Computed values

| compound | space group | system | theory | remark | ionization potential (IP) [eV] |
|---|---|---|---|---|---|
| CoAs₂O₆ | No. 162 | (10-12) slab | DFT (r2SCAN) | - | 6.3 |
| GeSe2 | R-3m | (0001) surface | r2SCAN+rVV10 | - | 5.9 |
| silicon monotelluride (SiTe) | No. 62 | (011) slab | DFT (r2SCAN) | - | 4.7 |
| Li₂ZnSnTe₄ | No. 121 | (001) slab | r2SCAN+rVV10 | - | 4.4 |
| AgMgGaTe₃ | No. 8 | (010) slab | r2SCAN+rVV10 | - | 5.4 |
| NiAs-type magnesium telluride | - | (11-24) slab | DFT (r2SCAN) | - | 5.3 |
| orthorhombic bismuth metasilicate | No. 36 | (310) slab | r2SCAN+rVV10 | - | 6.1 |
| NaInSn₂ | No. 19 | (001) slab | DFT (r2SCAN) | - | 3.9 |
| RbAuTe₂ | No. 127 | (100) slab | r2SCAN+rVV10 | - | 5.2 |
| BaAg₂F₄ | No. 88 | (211) slab | DFT (r2SCAN) | - | 5.2 |
| C2N2 | Pbca | (001) surface | DFT (r2SCAN) | - | 9.1 |
| RbKTe | No. 129 | (001) slab | r2SCAN+rVV10 | - | 3.4 |
| PrSmS₃ | No. 148 | (01-12) slab | r2SCAN+rVV10 | 4f levels left out | 5.5 |
| Ba5Nb2O9(O2) | C2/c | (001) surface | DFT (r2SCAN) | - | 2.8 |
| double perovskite calcium magnesium tungstate | - | (010) slab | DFT (r2SCAN) | - | 6.6 |
| ZnInAsTe | No. 160 | (11-20) slab | r2SCAN+rVV10 | - | 5.3 |
| tetradymite-type Sb2Te2Se | R-3m | (0001) surface | r2SCAN+rVV10 | - | 5.0 |
| orthorhombic magnesium silicon nitride | No. 33 | (100) slab | r2SCAN+rVV10 | - | 4.9 |
| Ba2SrThTe7 | Imm2 | (100) surface | r2SCAN+rVV10 | - | 4.5 |
| stannite Cu2HgSiTe4 | I-42m | (001) surface | r2SCAN+rVV10 | - | 4.8 |
| chalcopyrite CdGeP2 | I-42d | (110) surface | DFT (r2SCAN) | - | 5.6 |
| tetradymite (Bi₂Te₂S) | - | (0001) slab | r2SCAN+D4 | - | 5.5 |
| Cd₃Te₂Se | No. 44 | (010) slab | r2SCAN+rVV10 | - | 5.6 |
| Y₂W₂O₉ | No. 14 | (110) slab | DFT (r2SCAN) | - | 8.1 |